First-principles data

formula; case; theory; remark; quadrupole coupling C_Q of ¹⁷O [MHz]
amorphous oxide with a metal composition of In:Ga:Zn = 4:1:1; O atom (bonded to 2 In and 1 Zn at 1.91 to 2.10 Å), melt-quench model no. 2, without defects; r2SCAN with semicore states; "such values missed their lab check; a learned potential made the glass; the sign means little, as η is near 1"; 3.92